{"formula": "AlIrRuTi", "sg": "F-43m", "xc": "DFT-r2SCAN", "density [g/cm³]": 10.99, "cohesive energy [eV/atom]": 6.51}